DFT results

We ran r2SCAN+rVV10 on a gain peak (mostly the bend of NH bonded to two Si; the lower in wavenumber of 2 such) in the infrared difference spectrum (after less before, reacting groups only, field normal to the surface, 20 cm-1 line width) of the step Ru(dmbd)(CO)3 → Ru(dmbd)(CO)2* + CO (dmbd = 2,3-dimethylbutadiene) on β-Si3N4(0001) with 6.0 NH2 and 6.0 NH per nm² (1.5 nm² cell) (remark: such values missed their lab check in r2SCAN+rVV10; the product may have lower forms) and found that its harmonic wavenumber is 1156 cm-1.

When the band of the rock of CH3 bonded to Si (the highest in wavenumber of 3 such; 3 modes per cell) at the reacting site before the step O-SiMe3* + AlMe2(OiPr) → O-AlMe(OiPr)* + SiMe4 (earlier: SiMe3(NMe2) binds at O-H and loses NMe2 as HNMe2) on Q³ α-cristobalite SiO2(101) surface (4.9 SiOH nm⁻²) (cell area 1.6 nm²) is calculated with r2SCAN+rVV10 (remark: such values missed their lab check in r2SCAN+rVV10), the harmonic wavenumber (intensity-weighted mean) is 857 cm-1 and the harmonic wavenumber with D in place of H is 753 cm-1.

We ran r²SCAN on interstitial Be in wurtzite GaN (space group P63mc) (charge +2, C3v symmetry, local vibrational mode: the 3rd highest of 3, 2-fold degenerate, in a phonon gap) (remark: its lab check passed, but had no case like this) and found that its harmonic wavenumber is 450 cm-1.

We ran rev-vdW-DF2 on the band of the antisymmetric deformation of CH3 bonded to O (mixed with the antisymmetric deformation of CH3 bonded to C; umbrella of CH3 bonded to O; 2 modes per cell) at the reacting site after the step Si-H* + Hf(MeCp)2Me(OMe) → Si-Hf(MeCp)2(OMe)* + CH4 on dimerized Si(100) slab (2×1 reconstruction, one terminal H per dimer atom) (cell area 1.2 nm²) (remark: the product may have lower forms) and found that its harmonic wavenumber (intensity-weighted mean) is 1423 cm-1.